DFT results

PBEsol gives Y2MoAl3 (R-3m) an elastic modulus C33 of 192.9 GPa, an elastic modulus C44 of 68.34 GPa, a free-carrier plasma energy averaged over all directions of 3.193 eV, an intraband plasma energy for polarisation parallel to the basal plane of 3.122 eV, an intraband plasma energy for polarisation parallel to the c axis of 3.332 eV and a bulk resistivity × MFP, directional mean of 17.31 10⁻¹⁶ Ω m².
r2SCAN predicts that alpha-HfBaP2O8 (uniaxial [001] strain of -1.5%) has a volume per atom of 15 A^3/atom.
MS2 predicts that Ga2NiZr6 (#189) has a calculated bandgap of 0.0 eV.
MS2 predicts that Al2RhTi (#123) has a calculated bandgap of 0.0 eV.
PBEsol predicts that VHfCSi (#31) (lattice fixed to that of HfTiCSi) has a calculated bandgap of 0.0 eV.
r2SCAN gives rock-salt indium(III) phosphide (#225) (+1% (110) biaxial strain, out-of-plane dimension fixed) a density of states within about 0.2 eV of the Fermi energy of 0.517 states/eV per atom, a Fermi-surface average of vF of 6.951 10⁵ m/s, a strain-induced change in total energy of 2.544 meV per atom and a half-trace of the in-plane stress tensor (compression negative) of 1.906 GPa.
HSE06 gives CuIrTi (#63) a density of states within about 0.2 eV of the Fermi energy of 0.192 states/eV per atom.
r2SCAN gives Zn5CdO6 (#157) a frequency of the lowest Γ-point optical mode (negative values denote imaginary frequencies) of 82.18 cm-1, a direction-averaged lattice contribution to the thermal conductivity at room temperature of 15.66 W m-1 K-1, a phonon thermal conductivity perpendicular to the c-axis at room temperature of 15.07 W m-1 K-1, a lattice thermal conductivity in the c direction at room temperature of 16.84 W m-1 K-1 and a mean phonon thermal conductivity κph at room temperature, excluding phonon-isotope scattering of 16.63 W m-1 K-1.
r2SCAN predicts that ZnCd3S3Te (#156) (remark: without LO-TO splitting) has a highest Γ-point phonon frequency of 319 cm-1.
Stillinger-Weber (force field) gives Hg2Cd2Se3Te (#6) a compression modulus of 50 GPa.
PBEsol predicts that Zn4STe3 (#160) has a volume per atom of 26 A^3/atom.
PET-OMat-S (machine-learned potential) gives TiCrSi3C5 (#156) an elastic modulus C44 of 57.67 GPa, a ν_VRH of 0.292, an aggregate compressional wave velocity VP of 9.064 km s⁻¹, a polycrystalline shear wave velocity of 4.910 km s⁻¹ and a Debye temperature from elastic constants of 728.3 K.
PBEsol predicts that TiBaAs2O8 (#147) (remark: doubtful) has a conduction-band effective mass of 2.13 m₀.
LDA gives InZrSi2 (#123) a volume per atom of 17 A^3/atom.
WC gives Rh4LaMg (#216) a density of states within about 0.2 eV of the Fermi energy of 0.968 states/eV per atom.
PET-OMAD-S (machine-learned potential) gives PtNb2 (#129) a frequency of the lowest Γ-point optical mode (negative values denote imaginary frequencies) of 79.23 cm-1.
LDA predicts that Al3Ga2O8 (#12) (biaxial ε∥ = +1%, (010) plane) has a density of states within about 0.4 eV of the Fermi energy of 0.401 states/eV per atom.
MACE-MPA-0 (machine-learned potential) predicts that CuNi4Zr (#216) has a G_VRH of 81.94 GPa, a Young's modulus (Voigt–Reuss–Hill average) of 213.7 GPa, an elastic modulus C11 of 272.0 GPa, an elastic modulus C12 of 136.7 GPa, an elastic modulus C44 of 93.09 GPa and a ν_VRH of 0.304.
r2SCAN predicts that YPtGe (P63mc) (remark: doubtful) has a volume per atom of 20 A^3/atom.
HSE06 gives RhRuBa2Ge2 (#115) (uniaxial [100] strain of +0.5%) a frequency of the lowest Γ-point optical mode (negative values denote imaginary frequencies) of 63.82 cm-1.
r2SCAN gives orthorhombic calcium metagermanate perovskite (uniaxial [001] strain of +0.5%) a maximum first-shell O–neighbour separation r_max of 1.908 Å and a mean lateral strain ε_lat of -0.137 %.
PET-OMat-S (machine-learned potential) predicts that Cu2BeCl4 (#121) (remark: without LO-TO splitting) has a highest Γ-point phonon frequency of 518 cm-1.
HSE06 predicts that Ga5PAs3Sb (#160) has a calculated lowest direct band-gap energy E_dir of 0.456 eV.
AM05 predicts that AgPd2Lu (#123) has a density of states within about 0.2 eV of the Fermi energy of 0.441 states/eV per atom and a Fermi-surface average of vF of 2.804 10⁵ m/s.